DFT results

r2SCAN meta-GGA run on GaLa₅Se₄(100) surface (space group I4/m, no. 87), t_film = 14.4 Å finished: electronic DOS in a window of about ±0.2 eV centered on the Fermi energy = 0.496 states/eV per atom
PET-OMat-S (machine-learned potential) run on AlInGa2P3Sb (space group Pm) finished: polycrystalline shear modulus in the Voigt-Reuss-Hill approximation = 35.00 GPa, E_Hill = 88.40 GPa, ω_max(Γ) of the simulation cell = 408.6 cm-1, ΔH_mix relative to In₂Ga₂P₃Sb (R3m) and Al₂Ga₂P₃Sb (R3m) = -2.199 meV/atom, Poisson's ratio from the Hill-averaged bulk and shear moduli = 0.263, Vickers hardness HV from an empirical formula = 5.285 GPa